wurtzite-type ZnO with beryllium substituted on 8.33% of the cation sites, single-domain (0001) epitaxial film, -3% biaxial strain, alloy modeled by one Zn44Be4O48 SQS; r2SCAN+rVV10 (remark: not checked against measurements); stiffness coefficient C11: 228 GPa; stiffness coefficient C12: 145 GPa; stiffness coefficient C13: 132 GPa; stiffness coefficient C33: 297 GPa; stiffness coefficient C44: 34 GPa
heavily doped GaAs (F-43m) with 1.56% substitution of As by Ge ([Ge] = 3.4×10²⁰ cm⁻³), periodic charge-neutral doping, pristine r2SCAN lattice constants, SOC not included; TASK on r2SCAN geometries (remark: not checked against measurements); E_V − E_F (undoped host with the same number of holes in jellium): 0.151 eV
wurtzite CdS [P63mc], Sn on Cd's site, with the pure elements as reservoirs; HSE06 hybrid DFT (remark: not checked against measurements); formation energy with the Fermi level at midgap: 0.98 eV; lowest-formation-energy charge state at midgap: 2 e; E_form at the VBM (q = +2): -1.25 eV; E_form at the VBM (q = +1): 0.20 eV; E_form at the VBM (q = 0): 1.73 eV
4H-silicon carbide, Zr incorporated on the Si sublattice, 1×10²⁰ cm⁻³ neutral defects on silicon k sites in 4H, averaged over crystal directions; PBEsol (partly with r2SCAN force constants) + T-matrix and Boltzmann transport (remark: the same calculation in r2SCAN missed its lab check; from a small supercell, whose images affect the defect strongly); κ_L reduction at 300 K: 63 %; additional thermal resistivity at 300 K: 4.0 m K/kW
outward diffusion of O at the ferromagnetic Ni(111) surface, oxygen at 2.1 atoms per nm², moving from its lowest energy minimum at depths of 2.15 to 4.3 Å to its lowest at depths up to 2.15 Å; RPBE on rescaled rev-vdW-DF2 geometries; effective barrier for the overall process, ZPE not included: 1.11 eV
Al(CH3)2 + TiCl4 → Al(CH3)2Cl + TiCl3 reaction with all species adsorbed on Al-terminated Al3Ti(110); RPBE//rev-vdW-DF2 (remark: this method puts whole depositions too far uphill; an adsorbate has partly split); ΔE of reaction with adsorbates at infinite separation: 0.39 eV
amorphous indium gallium zinc oxide with an atomic ratio of In:Ga:Zn = 3:2:1, O atom (bonded to 2 In and 1 Ga; 2.65 Å from the defect) at interstitial H (charge +1; as a hydroxyl; nearest metals In at 2.4 Å, In at 2.6 Å, Ga at 2.6 Å, Ga at 2.6 Å and Zn at 2.7 Å); LAK on r2SCAN geometries (remark: such values missed their lab check; a learned potential made the glass); oxygen-17 quadrupolar coupling C_Q: 4.97 MHz
2×1 reconstructed (100) face of silicon with one OH and one hydrogen per dimer in a same-side arrangement along the row, after 2.5 OH groups per square nanometer are swapped for chlorine, recoil ejection of Cl from the surface, Cl atom 0.16 Å below the topmost atom, with 1 Cl-Si bond to the surface, recoil along the outward surface normal, 1.18 nm² cell, 0 K; r2SCAN+rVV10 on r2SCAN geometries (remark: the same calculation in r2SCAN missed its lab check on differences between elements' cohesive energies); unrelaxed binding energy of Cl (cost of removal as a neutral atom, all atoms fixed): 4.22 eV